Computed values

With GAM, we obtain for O6PbPdPt2 [Cmmm, #65] a volume per atom of 13.2 Å³ per atom.
With vdW-DF3-opt1, we obtain for Be3Cd3S2Se4 [P3m1, #156] a volume per atom of 21.1 Å³ per atom.
Calculations on Ir2Mg3RhSi3 [P-62m, #189] with HSE06 yield a volume per atom of 14.5 Å³ per atom.
With Stillinger-Weber (force field), we obtain for Cd2Se5Zn3 [I-4m2, #119] a volume per atom of 24.6 Å³ per atom.
Calculations on BaRbSb [P6_3/mmc, #194] with HSEsol yield a volume per atom of 38.9 Å³ per atom.
Calculations on RhTi2 [I4/mmm, #139] with PET-OMAD-S (machine-learned potential) yield a volume per atom of 14.8 Å³ per atom.
With r2SCAN, we obtain for MgZrRuCu [P4mm] a volume per atom of 16.5 Å³ per atom.
With SCAN, we obtain for MoNiRuW [Pmmm, #47] a volume per atom of 13.5 Å³ per atom.
With HSE06, we obtain for AsH2SbSr2 [Pm, #6] a volume per atom of 24.5 Å³ per atom.
Calculations on LaO8V2Y [I-4m2, #119] with PBEsol yield a volume per atom of 14.0 Å³ per atom.
Calculations on NiAs-type baria [P6_3/mmc, #194] with PBEsol yield a volume per atom of 19.9 Å³ per atom.
With PBEsol, we obtain for Cd2HgS6Zn3 [P3m1, #156] a volume per atom of 21.9 Å³ per atom.